Simulation summary

Calculations on KO (Cmce) (-0.75% uniaxial strain along [100]) with B1WC yield a computed bandgap of 3.88 eV.
Calculations on cubic Fr₂KInCl₆ (#225) with TPSSh yield a computed bandgap of 4.76 eV.
With r2SCANh, we obtain for orthorhombic Cs₂NiBi₂ (#63) (with the lattice vectors of Cs₂PdBi₂) a computed bandgap of 1.07 eV.
With LDA, we obtain for rhombohedral NaAg₂GaCl₆ (#146) a computed bandgap of 1.80 eV.
With HSE06, we obtain for La2PdAuAg4 (P1) (P1 order with 67% unlike pairs) a computed bandgap of 0.00 eV.
Calculations on orthorhombic Mo₂WPt₆Cu₃ (#65) with rev-vdW-DF2 yield a computed bandgap of 0.00 eV.
With r2SCANh, we obtain for orthorhombic Cd₃MnS₃Se (#38) a computed bandgap of 1.86 eV.
With HSE06@PBE, we obtain for PbCdSeTe (P3m1) a computed bandgap of 1.17 eV.
With r2SCAN, we obtain for Fe2CoNiB4 (Cm) (remark: doubtful) a computed bandgap of 0.00 eV.
With WC, we obtain for triclinic CsRbAs₂O₅ (#1) a computed bandgap of 3.74 eV.
Calculations on wurtzite HgSe (P63mc) with HSE12 yield a computed bandgap of 0.16 eV. In the lab, HgSe (F-43m) shows a band gap of 0.0 eV (zero-gap material).
With HSE06, we obtain for Pb2Mg2SSe3 (P4mm) a computed bandgap of 1.48 eV.
With AM05, we obtain for triclinic CuAgAl₂S₂Te₂ (#1) (P1-ordered, unlike-pair fraction 67%) a computed bandgap of 1.46 eV.
Calculations on tetragonal NaAuC₂ (#123) ((001) plane strained biaxially by +1%) with DD-RSH-CAM yield a computed bandgap of 2.98 eV.
With HISS, we obtain for tetragonal USiS (#129) ((001) plane strained biaxially by +0.8%) a computed bandgap of 0.00 eV.
Calculations on tetragonal V₄GaB (#124) with BLYP yield a computed bandgap of 0.00 eV.